| Formula | Symmetry | Functional | Result |
|---|---|---|---|
| MgFe2Cu6Ge4 | P6/mmm, #191 | r2SCAN meta-GGA | density ρ 7.44 g/cm³; cohesive energy Ec 3.71 eV atom⁻¹; DOS at the Fermi level 0.452 per eV per atom |
| CsOH·4H2O | P1 | r²SCAN+rVV10 | density ρ 2.60 g/cm³; formation energy with respect to competing phases 14 meV atom⁻¹; cohesive energy Ec 3.58 eV atom⁻¹ |